compound	space group	system	method	remark	result
Nb10Ga3Sn3	P1	neutral Nb vacancy (site 5 of 6), 32-atom cell, from the pure elements	DFT (PBEsol)	-	defect formation energy 2.0 eV
Zn<sub>3</sub>Mo<sub>2</sub>O<sub>9</sub>	No. 11	substitutional Pb impurity at the Mo site (Pb<sub>Mo</sub>) (site 2 of 2), 1 in every 4 substituted	DFT (r2SCAN)	-	total spin magnetic moment of the cell 2 μ_B; maximum local spin moment 0.845 μ_B
UO2F2	R-3m	-	r²SCAN+D3(BJ)	-	calculated direct band gap 2.729 eV
Sc<sub>8</sub>Ir<sub>4</sub>ZnIn	No. 12	-	DFT-LDA	doubtful: it includes the strain energy of another functional's geometry	Sc<sub>4</sub>Ir<sub>2</sub>In–Sc<sub>4</sub>Ir<sub>2</sub>Zn mixing energy (R-3m endmembers as reference) 7.283 meV atom⁻¹
Zr2Zn3	P4/mbm	-	hybrid DFT (HSE06)	-	density of states within about 0.2 eV of the Fermi energy 0.236 states/eV per atom
CaAg<sub>2</sub>Ga	No. 166	-	PET-OMat-S (machine-learned potential)	-	C44 14.77 GPa; Poisson's ratio (Voigt–Reuss–Hill average) 0.288; longitudinal wave speed c<sub>L</sub> in a polycrystal 3.233 km/s; speed of sound (shear waves, polycrystal) 1.763 km/s; Debye temperature derived from elastic moduli 206.9 K
Co<sub>2</sub>Pd<sub>2</sub>Ni (11-20) surface	No. 160	7.8 Å thick layer	hybrid DFT (HSE06)	-	calculated E<sub>g</sub> 0.0 eV
AuAg<sub>5</sub>Zn<sub>6</sub>	No. 2	neutral Au-on-Ag antisite defect (Au<sub>Ag</sub>) (site 3 of 3), supercell size: 24 atoms	DFT (PBEsol)	-	maximum change in position of a host atom 0.082 Å